Computed values

Formula & Space group & System & Method & Result \\
\hline
V₃B₂ & No. 127 & iridium substituting for vanadium (12-fold site), 1-in-18 replacement & hybrid DFT (HSE06) & DOS within ~0.4 eV of EF 0.298 states/eV per atom \\
Sn₂ReWS₆Se₂ & No. 8 & - & r2SCAN+D3(BJ) & DOS within ~0.4 eV of EF 0.253 states/eV per atom; enthalpy of mixing ΔH_mix from the C2/m end members SnWS₃Se and SnReS₃Se -0.394 meV atom⁻¹ \\
Hf2Zr5C3N4 & Cm & neutral N vacancy (site 4 of 4), 42-atom cell & r2SCAN+SOC & DOS within ~0.4 eV of EF 0.217 states/eV per atom \\
Cu₃Ag₆Pd₃Sn₄ & No. 8 & - & GAM & DOS within ~0.4 eV of EF 0.327 states/eV per atom \\
Ba₃Sr₃AgZn₂ & No. 157 & - & DFT-PBEsol & DOS within ~0.4 eV of EF 1.271 states/eV per atom \\
TiSi & No. 63 & - & DFT (r2SCAN) & DOS within ~0.4 eV of EF 0.435 states/eV per atom \\
Ag2Al5 & I4/mmm & neutral N interstitial, 35-atom cell & DFT-PBEsol & DOS within ~0.4 eV of EF 0.349 states/eV per atom \\
Ni₆Cu₃Sn₂Sb & No. 164 & gold substituting for nickel (next to 4 Cu, 1 Sb and 3 Sn), 1-in-24 replacement & DFT-PBEsol & DOS within ~0.4 eV of EF 0.533 states/eV per atom \\